{"compound": "(101)-oriented alpha-cristobalite SiO2 with 4.9 Q3 Si-OH surface sites per nm²", "system": "band of the antisymmetric C-H stretch of CH3 bonded to C (2 modes per cell) at the reacting site after the step O-MoCl4* + AlEt3 → O-MoEtCl3* + AlEt2Cl (earlier: MoCl5 binds at O-H and loses Cl as HCl), cell area 1.6 nm²", "method": "r2SCAN+rVV10", "remark": "such values missed their lab check in r2SCAN+rVV10; the product may have lower forms", "ω_harm (lowest mode of the band) [1/cm]": 3083, "upper end of the band's harmonic frequency range [1/cm]": 3108}